We ran r2SCAN on Cs2KNb3O9 (P3m1) and found that its ρ is 5.553 g cm⁻³, its average distance from each atom to its closest neighbor is 2.065 angstrom, its unit-cell edge length a is 5.887 angstrom, its c lattice constant is 7.248 angstrom, its average bond length from K to its 12 closest atoms is 2.933 angstrom and its average bond length from Cs to its 12 closest atoms is 2.964 angstrom. When Nb$_6$Cd$_3$Ag (#38) is calculated with PET-MAD-S 1.6 (machine-learned potential), the average volume per atom is 19 Å³ per atom.